{"formula": "L10 TiGa", "sg": "P4/mmm", "case": "-1.2% biaxial strain in the (001) plane", "xc": "DFT (r2SCAN)", "DOS near EF (about ±0.2 eV) [states/eV per atom]": 0.613, "average band velocity magnitude at EF [10⁵ m/s]": 4.719, "energy relative to the unstrained structure [meV per atom]": 3.095, "direction-averaged in-plane stress σip (positive for tension) [GPa]": -2.441}
{"formula": "NiZr7Si8", "sg": "Pm", "xc": "MACE-MPA-0 (machine-learned potential)", "minimum optical phonon frequency ω_min at the Γ point (imaginary modes negative) [cm^-1]": 65.27}
{"formula": "AuC12", "case": "free-standing 2D crystal", "xc": "DFT-PBEsol", "remark": "doubtful", "work function φ [eV]": 4.58}
{"formula": "rock-salt HfN", "sg": "Fm-3m", "xc": "rVV10", "DOS near EF (about ±0.2 eV) [states/eV per atom]": 0.321, "average band velocity magnitude at EF [10⁵ m/s]": 10.40}